Calculated properties

GeScSbSe4, two-dimensional crystal by DFT (LDA) (remark: doubtful) -> IP 6.06 eV
WSSe, two-dimensional crystal, biaxial in-plane strain ε = -1.6% by DFT-PBEsol (remark: doubtful) -> IP 5.73 eV
Zr2S3Se, sheet by DFT-PBEsol -> IP 6.02 eV
TiZrSeS3O2, two-dimensional crystal by DFT-HSE06 (remark: doubtful) -> IP 5.76 eV
Bi2Se2Te, two-dimensional crystal by RPBE -> IP 5.91 eV
MgFeClBr3, sheet, +4% uniaxial strain in its plane, at right angles to a shortest lattice vector by DFT-r2SCAN -> IP 5.66 eV
BiSbSe2Te, two-dimensional crystal, biaxial in-plane strain ε = +1% by DFT-PBEsol -> IP 5.65 eV
PTeSbSe2, two-dimensional crystal by rev-vdW-DF2 (remark: doubtful) -> IP 4.93 eV
Sb2S3, sheet, +1% biaxial strain in its plane by PW91 -> IP 6.16 eV
GaTe (gallium monotelluride), two-dimensional crystal by HSE06@PBE -> IP 5.66 eV
ordered SnS0.5Se1.5, two-dimensional crystal by DFT (LDA) (remark: doubtful) -> IP 6.13 eV
Bi2MnS4, two-dimensional crystal by DFT (LDA) -> IP 5.93 eV
InSbTe3, two-dimensional crystal by DFT-PBE (remark: doubtful) -> IP 4.94 eV
ordered W0.25Mo0.75O3, two-dimensional crystal, uniaxial strain of +1% in the sheet plane, transverse to the shortest primitive vector by DFT-r2SCAN (remark: doubtful) -> IP 8.33 eV
ZrSn3S8, sheet, +2.4% biaxial strain in its plane by DFT-r2SCAN -> IP 7.11 eV
SnI2, sheet, on the lattice of GeI2 by PBE0@PBE -> IP 6.37 eV